DFT results

At the r²SCAN level, In2Al4As4BiP (space group #156) shows an a-axis length of 4.143 Å, a lattice parameter c of 20.61 Å, a crystal density of 4.756 g/cm3, a mean NN distance of 2.501 Å, a minimum distance from Al to its nearest neighbors of 2.359 Å and a longest Al bond length in the first coordination shell of 2.732 Å.
At the GGA-PBEsol level, Sc2GaAlO6 (space group #187) ((11-20) in-plane biaxial strain of -3.6%) shows an a-axis length of 3.203 Å, a lattice parameter c of 11.20 Å, a crystal density of 4.553 g/cm3, a mean NN distance of 1.898 Å, a minimum distance from O to its nearest neighbors of 1.806 Å and a longest O bond length in the first coordination shell of 2.132 Å.
At the r²SCAN level, CaCu5-type LaNi5 (space group #191) ((0001) plane strained biaxially by +1%, remaining dimensions unchanged) shows a net magnetization of 0.28 μB/atom.
At the MACE-MPA-0 (machine-learned potential) level, delta-WN shows an elastic stiffness coefficient c44 of 190.2 GPa.
At the SevenNet-l3i5+D3(BJ) (machine-learned potential) level, Ga3B3N5As (space group #8) (+0.8% axial strain in the [100] direction) shows an average volume per atom of 11.1 A^3/atom.
At the HSE level, HfZrSiO6 (space group #156) (at the lattice parameters of HfZrTiO6) shows a theoretical smallest valence-to-conduction band gap at the same k-point of 3.906 eV.
At the PET-OMAD-S (machine-learned potential) level, ordered InP0.25Sb0.75 (space group #156) ((0001) in-plane biaxial strain of -1.6%) shows an average volume per atom of 31.4 A^3/atom.
At the RPBE level, IrCoNiSi6 (space group #107) shows an electronic DOS in a window of about ±0.2 eV centered on the Fermi energy of 0.290 states/eV per atom.
According to GGA-PBE, TaGeC2 (space group P3m1) has an E_form of 0.21 eV/atom.
At the GGA-PBE level, BaSrTi2O6 (space group Amm2) shows an electron band mass of 0.75 m₀.
At the PET-OMAD-S (machine-learned potential) level, BaCu2PAs (space group P4mm) shows an average volume per atom of 23.2 A^3/atom.
At the GGA-PBE level, ZnMnF4 (space group P4/mmm) shows an electron band mass of 0.43 m₀.
According to GGA-PBE, PdSb4 (space group #68) has an average volume per atom of 25.6 A^3/atom.
According to GGA-PBEsol, YScGaN3 (space group #156) ((0001) in-plane biaxial strain of -1.2%) has an out-of-plane strain normal to (0001) of 0.638 %.
According to GGA-PBEsol, KNbO3 (space group Pm-3m) (-2% biaxial strain in the (001) plane) has a minimum optical phonon frequency ω_min at the Γ point (imaginary modes negative) of -245.5 cm-1.
At the PET-MAD-S 1.6 (machine-learned potential) level, delta-AuSn (space group #194) ((11-20) plane strained biaxially by -4.5%, remaining dimensions unchanged) shows an elastic strain energy of 57.44 meV/atom and an average in-plane normal stress (+ tensile, − compressive) of -10.20 GPa.